First-principles data

We ran the filling of voids (r2SCAN) on inverse trirutile Cr$_2$TeO$_6$ (element: H) and found that its hydrogen atoms accommodated per host formula unit is 2.